First-principles data

Formula, Symmetry, Functional, Remark, Result
AuCu3-type YIn3, Pm-3m, r2SCAN meta-GGA, -, energy given off on taking up solid Al 0.00 eV per Al atom; mass that the first step takes up as Al 0.0 %
"WN(0001) (P-6m2)/Na2Te(111) (Fm-3m) stack, fit 2", -, r2SCAN+rVV10, this method failed a lab check: work of separation, work of separation 1.02 J/m²
CaMg2N2(0001) (P-3m1) with a Ge(111) (Fd-3m) overlayer, -, r2SCAN+rVV10 with HSE06 band edges, -, valence offset (film less substrate) 1.13 eV; conduction offset (film less substrate) -1.51 eV
monolayer WSSe (S side down) on Ca2N, -, r2SCAN+rVV10 with HSE06 band edges, "this method failed a lab check: a barrier's change between two contacts, against spectra", electron barrier 0.510 eV; hole barrier 1.42 eV
"TbN(100) (Fm-3m) with a CaO(100) (Fm-3m) overlayer, fit 2", -, r2SCAN+rVV10 with HSE06 band edges, 4f levels left out, valence offset (film less substrate) -2.19 eV; conduction offset (film less substrate) 2.39 eV
Ba2ZnO3(010) (C2/c)/Ba3MgNb2O9(10-12) (P-3m1) stack, -, r2SCAN+rVV10, -, work of separation 0.598 J/m²; shortest distance across 2.62 Å; interface dipole -1.29 eV
NbN(100) (Fm-3m)/LiCl(100) (Fm-3m) stack, -, r2SCAN+rVV10, this method failed a lab check: work of separation, work of separation 0.644 J/m²
MoTe2(0001) (P6_3/mmc)/Sb2TeSe2(0001) (R3m) stack, -, r2SCAN+rVV10, -, work of separation 0.282 J/m²; shortest distance across 3.80 Å
Ti2GaN, R-3m, r2SCAN meta-GGA, -, magnetic moment 0.0 μB/atom
NaBr(100) (Fm-3m)/ZrSe3(001) (P2_1/m) stack, -, r2SCAN+rVV10, -, work of separation 0.213 J/m²; shortest distance across 3.48 Å; interface dipole 0.0726 eV
In2 Mg1 N4 Sn1, Pmn2_1, r2SCAN meta-GGA, -, volume 15 Å³/atom
Ag(100) (Fm-3m)/SnO2(110) (P4_2/mnm) stack, -, r2SCAN+rVV10, -, shortest distance across 2.15 Å; interface dipole -1.73 eV
"Pt(110) (Fm-3m)/SrMoO4(001) (I4_1/a) contact, fit 2", -, r2SCAN+rVV10 with HSE06 band edges, this method failed a lab check: a barrier's change between two metals on one substrate, electron barrier 1.26 eV; hole barrier 3.92 eV
Cd(10-11) (P6_3/mmc)/CaO(100) (Fm-3m) stack, -, r2SCAN+rVV10, this method failed a lab check: work of separation, work of separation 0.736 J/m²
B1 Hf2 Sb1, P6_3/mmc, r2SCAN meta-GGA, -, shear modulus 71 GPa; Young's modulus 180 GPa
Co8 N1, Fm-3m, r2SCAN meta-GGA, -, density 8.75 g/cm³; energy above competing phases 86 meV/atom; cohesive energy 4.65 eV/atom; states at Fermi level 0.77 per eV per atom